PbPt2SnTi2 (P-4m2, No. 115) by PBE (remark: doubtful: it includes the strain energy of another functional's geometry) → mixing enthalpy with respect to F-43m TiPtSn and F-43m TiPtPb -0.040 meV atom⁻¹